Formula, Space group, System, Functional, Result, lab value
HfZrO₄, "Pc, #7", -, GGA-PBE, unit-cell parameter a 5.171 Å; unit cell dimension b 5.223 Å; lattice parameter c 5.352 Å; crystallographic density Dx 7.777 g/cm³; ⟨dNN⟩ 2.091 Å; conventional unit cell angle β 99.70 deg, -
Mo, -, -, GGA-PBEsol, unit-cell parameter a 3.130 Å; crystallographic density Dx 10.39 g/cm³; ⟨dNN⟩ 2.711 Å; average distance d_avg from Mo to the 8 nearest atoms 2.711 Å, "a = 3.15 Å, density 10190 kg/m³ (approximate)"
NbSeTe, -, "2D sheet, two layers, turned 180°, Se over a hollow", PBE+D3(BJ), unit-cell parameter a 3.526 Å; ⟨dNN⟩ 2.657 Å; thickness between the outermost atoms 9.880 Å; vertical separation of the two layer centers 6.359 Å, -
Mn₃Fe₃Ge₂, "P6̄m2, #187", -, GGA-PBEsol, unit-cell parameter a 5.081 Å; lattice parameter c 4.083 Å; crystallographic density Dx 8.687 g/cm³; ⟨dNN⟩ 2.472 Å; average distance d_avg from Ge to the 12 nearest atoms 2.543 Å, -
GeBi₂Te₄, -, 2D sheet, rev-vdW-DF2, unit-cell parameter a 4.334 Å; ⟨dNN⟩ 3.038 Å; thickness between the outermost atoms 11.08 Å, -
In₂SeS, -, "2D sheet, two layers, turned 180°, Se over S", PBE+D3(BJ), unit-cell parameter a 3.933 Å; ⟨dNN⟩ 2.593 Å; thickness between the outermost atoms 14.22 Å; vertical separation of the two layer centers 8.936 Å, -
PtTe, -, "2D sheet, two layers, parallel, Te over Te", rev-vdW-DF2, unit-cell parameter a 3.981 Å; ⟨dNN⟩ 2.633 Å; thickness between the outermost atoms 11.58 Å; vertical separation of the two layer centers 7.543 Å, -
TiS₂, -, "2D sheet, two layers, parallel, S over S", PBE+D3(BJ), unit-cell parameter a 3.363 Å; ⟨dNN⟩ 2.411 Å; thickness between the outermost atoms 9.003 Å; vertical separation of the two layer centers 6.135 Å, -